* monoclinic HfO2 (space group #14), Fe_i defect, charge +2, spin 2, about Ci symmetry, nucleus: O with 1 Fe at 1.94 Å and 3 Hf at 2.16 to 2.21 Å, 1.94 Å from the atom with the most spin, mean of 2 alike: HSE06 net p spin on the atom (in its PAW sphere) 0.069 electrons
* 5-atom Pt cluster on CH3-terminated Si(111), with one CH3 per top-layer Si atom, unreacted adsorbed state: r2SCAN+rVV10 (remark: this method missed its lab check; a larger cell may hold a lower, longer shape; rests on an intact structure that is metastable against reacting with the surface; the flat form may be barely stable, or a saddle) energy of the heaped or upright form less the flat-lying form -0.86 eV
* N_O defect in melt-quenched amorphous InGaZnO4 (quench rate: 3 K/ps), O site originally coordinated by Zn (1.99 Å) and two In (2.03 and 2.05 Å): r2SCAN (remark: a learned potential made the glass; not checked against measurements, and a related check on crystals missed; one site in one model) transition level above valence band (+1/-1) 0.73 eV
* (0001) face of bare ruthenium, ordered monolayer of the thiol C12H10S (R-SH → RS* + ½ H2, R = biphenyl-4-yl), grafting density 3.97 molecules/nm², 2 per simulation cell: rev-vdW-DF2 (remark: this kind of calculation missed its lab check; such tilts were far too large) mean tilt of the tails from the surface normal 24 degrees
* a-SiO2 substrate with 4.1 Si-CH3 sites per square nanometre, reaction Ru(tmm)(CO)3 → RuC7H6O3(CH3)* (in which the surface's Si-C bond parts, with what it took from the surface in brackets; Ru(tmm)(CO)3 = tricarbonyl(trimethylenemethane)ruthenium), simulation cell cross-section 1.45 nm²: r2SCAN+rVV10 (remark: may include the release of crowding strain; one patch of a glass that a learned potential made; the slab may have a lower form) length of the new O-Si bond in the product 1.66 Å, length of the new C-C bond in the product 1.49 Å
* clean (110) surface of molybdenum, Cl atom (in Cl2Mo; bonded to Mo, and to Mo of the surface) of the adsorbed product of the step MoCl3* → MoCl2* + Cl* (earlier: MoCl5 dissociates at its bond to Cl, then the fragment gives Cl to the face), at a coverage of 0.89/nm²: r2SCAN on r2SCAN+rVV10 geometries (remark: the product may have lower forms) Bader charge of Cl (ground state) -0.63 e, Bader charge of Cl (with the core hole, counting its charge) -0.07 e, adsorbate's gain of Bader electrons with the core hole (which overstates the charge transfer) 0.70